- Cu2BeSnSe4 (space group I-4), Sn vacancy, in the growth that favours it most: r²SCAN with HSE06 band edges charge-state +2 formation energy (E<sub>F</sub> at the VB maximum) 2.30 eV, charge-state +1 formation energy (E<sub>F</sub> at the VB maximum) 2.64 eV, charge-state -3 formation energy (E<sub>F</sub> at the VB maximum) 5.52 eV, charge-state -4 formation energy (E<sub>F</sub> at the VB maximum) 7.38 eV
- gittinsite (ZrCaSi<sub>2</sub>O<sub>7</sub>), F atom occupying an O lattice site (F<sub>O</sub>), site 4c at 0.12 0.79 0.28, in the growth that favours it most: r²SCAN with HSE06 band edges (remark: further charges may be stable) charge-state +1 formation energy (E<sub>F</sub> at the VB maximum) -3.10 eV
- Ba<sub>2</sub>GeAs<sub>2</sub> (space group P2<sub>1</sub>/c), vacancy on the As sublattice (V<sub>As</sub>), site 4e at 0.24 0.1 0.67, in the growth that favours it most: r²SCAN+rVV10 with HSE06 band edges charge-state +1 formation energy (E<sub>F</sub> at the VB maximum) 0.33 eV, charge-state -1 formation energy (E<sub>F</sub> at the VB maximum) 1.44 eV
- HfZrO4 (space group Cmmm), F on O's site, site 4g at 0.3 0 0, in the growth that favours it most: r²SCAN with HSE06 band edges (remark: further charges may be stable) charge-state +1 formation energy (E<sub>F</sub> at the VB maximum) -4.12 eV, charge-state 0 formation energy (E<sub>F</sub> at the VB maximum) 0.54 eV, charge-state -1 formation energy (E<sub>F</sub> at the VB maximum) 5.87 eV
- 3C-SiC (space group F-43m), Zn on Si's site, in the growth that favours it most: r²SCAN with HSE06 band edges (remark: further charges may be stable) charge-state -1 formation energy (E<sub>F</sub> at the VB maximum) 5.12 eV, charge-state -2 formation energy (E<sub>F</sub> at the VB maximum) 6.68 eV
- wurtzite ZnTe (space group P63mc), Zn on Te's site, in the growth that favours it most: r²SCAN+rVV10 with HSE06 band edges charge-state -4 formation energy (E<sub>F</sub> at the VB maximum) 10.94 eV
- Ga<sub>2</sub>Ag<sub>2</sub>TeS<sub>3</sub> (space group C2), Ga on the Ag site (Ga<sub>Ag</sub>), in the growth that favours it most: r²SCAN with HSE06 band edges (remark: further charges may be stable) charge-state +2 formation energy (E<sub>F</sub> at the VB maximum) -0.86 eV, charge-state +1 formation energy (E<sub>F</sub> at the VB maximum) 0.24 eV, charge-state 0 formation energy (E<sub>F</sub> at the VB maximum) 1.22 eV
- Cu<sub>4</sub>Bi<sub>4</sub>S<sub>9</sub> (space group Pnma), vacancy on the Bi sublattice (V<sub>Bi</sub>), site 4c at 0.41 0.25 0.9, in the growth that favours it most: r²SCAN with HSE06 band edges (remark: further charges may be stable) charge-state -3 formation energy (E<sub>F</sub> at the VB maximum) 3.14 eV